B2 Zr1 [P6/mmm, hexagonal], Re diffusing interstitially / r2SCAN (remark: not checked against measurements; may not be converged with the cell's size) / formation energy of the highest transition state for Re migration, referenced to bulk Re 13.73 eV